According to HSEsol, SnPtO₄ in Cmmm, No. 65 ((100) in-plane biaxial strain of -1.5%) has a theoretical band gap of 1.6 eV.
According to PBEsol+DMFT, CrCu2ZnN in P4/mmm (-4.5% biaxial strain in the (001) plane, other dimensions held) has a theoretical band gap of 0.0 eV.
According to HISS, C₁₂H₄N₂S₂ in P1̄, No. 2 has a theoretical band gap of 1.2 eV.
At the PBEsol0 level, C3H6CrN2O6 in P21/m shows a theoretical band gap of 3.6 eV.